Calculated properties

an O vacancy near the interface of Al2O3 on As-terminated In0.5Ga0.5As(001), 1.0 Å into the amorphous Al2O3 from interface 1, the upper As-terminated (001) face of In0.5Ga0.5As against Al2O3, total charge +1, reaction: H in the O vacancy → the vacancy + H on a nearby anion
functional: r²SCAN
remark: one path at one site in one model; more than one step, with one saddle converged; only H's modes are counted; not checked against measurements
zero-point energy correction to the forward activation energy, with hydrogen: -0.082 eV
zero-point vibrational energy (ZPVE) correction to the forward barrier height, deuterium case: -0.058 eV
zero-point contribution to the barrier of the back reaction with hydrogen: -0.166 eV
zero-point shift of the backward barrier, ²H: -0.117 eV
ZPE correction to the reaction energy (H): 0.084 eV
zero-point energy contribution to ΔE of reaction, with deuterium: 0.060 eV

a regular As-As bond near the interface of Al2O3 on As-terminated GaAs(001), 1.0 Å into the GaAs from interface 1, the upper As-terminated (001) face of GaAs against Al2O3, total charge 0, reaction: As-As + H2 → As-H + H-As
functional: r²SCAN
remark: one path at one site in one model; only H's modes are counted, with one too many at the saddle; not checked against measurements
zero-point energy correction to the forward activation energy, with hydrogen: -0.049 eV
zero-point vibrational energy (ZPVE) correction to the forward barrier height, deuterium case: -0.035 eV
zero-point contribution to the barrier of the back reaction with hydrogen: -0.032 eV
zero-point shift of the backward barrier, ²H: -0.022 eV
ZPE correction to the reaction energy (H): -0.017 eV
zero-point energy contribution to ΔE of reaction, with deuterium: -0.012 eV

missing O atom near the interface of amorphous Al2O3 with amorphous InGaZnO4, 5.1 Å into the amorphous Al2O3 from interface 2, total charge 0, reaction: the O vacancy + H2 → 2 H on its cations
functional: r²SCAN
remark: one path at one site in one model; only H's modes are counted; not checked against measurements
zero-point energy correction to the forward activation energy, with hydrogen: -0.066 eV
zero-point vibrational energy (ZPVE) correction to the forward barrier height, deuterium case: -0.046 eV
zero-point contribution to the barrier of the back reaction with hydrogen: -0.083 eV
zero-point shift of the backward barrier, ²H: -0.059 eV
ZPE correction to the reaction energy (H): 0.018 eV
zero-point energy contribution to ΔE of reaction, with deuterium: 0.013 eV

non-defect In-O bond near the interface of a-InGaZn4O7 covered by a-Al2O3, 2.0 Å into the amorphous InGaZn4O7 from interface 2, total charge 0, reaction: In-O + H2 → In-H + H-O
functional: r²SCAN
remark: one path at one site in one model; only H's modes are counted; not checked against measurements
zero-point energy correction to the forward activation energy, with hydrogen: -0.020 eV
zero-point vibrational energy (ZPVE) correction to the forward barrier height, deuterium case: -0.014 eV
zero-point contribution to the barrier of the back reaction with hydrogen: -0.108 eV
zero-point shift of the backward barrier, ²H: -0.076 eV
ZPE correction to the reaction energy (H): 0.088 eV
zero-point energy contribution to ΔE of reaction, with deuterium: 0.062 eV